Simulation summary

Formula & Space group & Functional & Spin wave stiffness [meV Å²] & Exchange stiffness [pJ/m] \\
\hline
V$_5$MnRu$_4$ intermetallic & P4/mmm & r²SCAN & 3360 & 27 \\
Ag$_3$Cl$_2$F$_6$Rh & C2/m & r²SCAN & 163 & 0.53 \\